First-principles data

SevenNet-0 (machine-learned potential) predicts that PdPt2Bi2 [R-3m] (-2% biaxial strain in the (0001) plane) has a strain energy of 6.417 meV per atom and a mean in-plane stress σ∥ (positive = tensile) of -2.353 GPa.
MACE-MPA-0 (machine-learned potential) predicts that orthorhombic AgNb5 [Cmmm] (+1.5% uniaxial deformation along [100]) has a strain energy of 1.267 meV per atom and an axial stress under uniaxial loading (tensile positive) of 1.515 GPa.
PET-OMat-S (machine-learned potential) gives rhombohedral perovskite potassium niobate (-1.5% uniaxial deformation along [1-100]) a strain energy of 0.526 meV per atom and an axial stress under uniaxial loading (tensile positive) of -1.826 GPa.
rVV10 gives monoclinic Te4Sb3AsCl4 [Cm] (-3% (001) biaxial strain) a strain energy of 7.114 meV per atom and a mean in-plane stress σ∥ (positive = tensile) of -1.185 GPa.
DFT (LDA) predicts that cubic titanium disulfide (-2.25% (110) biaxial strain) has a strain energy of 7.549 meV per atom and a mean in-plane stress σ∥ (positive = tensile) of -2.955 GPa.
DFT (r2SCAN) predicts that monoclinic ordered GeS0.5Te0.5 [Cm] (+1% (001) biaxial strain) (remark: doubtful: it relaxed to a cell whose proportions differ from the given one's by over 8%) has a strain energy of 0.761 meV per atom and a mean in-plane stress σ∥ (positive = tensile) of 0.475 GPa.
PBEsol0 gives rhombohedral Sn2Pb2SeTe3 [R3m] (+1% (0001) biaxial strain) a strain energy of 1.245 meV per atom and a mean in-plane stress σ∥ (positive = tensile) of 0.629 GPa.
r2SCAN+rVV10 gives rhombohedral HfSeH2 [R-3m] (biaxially strained by -3% in the (0001) plane, cell otherwise fixed) a strain energy of 20.66 meV per atom and a mean in-plane stress σ∥ (positive = tensile) of -9.150 GPa.